First-principles data

PBEsol on HSE06 geometries run on Si(001) with an overlayer of SiO₂, Si dangling bond (backed by three Si, a model of the Pb1 centre) with B in place of the Si (charge 0; 1.1 Å into the Si from the interface; nearest its centre are B at 0.0 Å, Si at 2.0 Å and Si at 2.0 Å) in a stack (remark: atoms' shifts narrowly missed their lab check; one small model of the interface) finished: initial-state Si 2p binding-energy shift caused by the defect (mean over 2 atoms 2.0 Å from the defect's centre) = 0.06 eV, initial-state Si 2p binding-energy shift caused by the defect (one atom 2.1 Å from the defect's centre) = -0.18 eV, initial-state O 1s binding-energy shift caused by the defect (mean over 2 atoms 3.1 Å from the defect's centre) = -0.16 eV, initial-state Si 2p binding-energy shift caused by the defect (one atom 3.2 Å from the defect's centre, the lower in value of 2 sorts there) = 0.04 eV, initial-state Si 2p binding-energy shift caused by the defect (one atom 3.2 Å from the defect's centre, the higher in value of 2 sorts there) = 0.10 eV, initial-state O 1s binding-energy shift caused by the defect (one atom 3.3 Å from the defect's centre) = -0.13 eV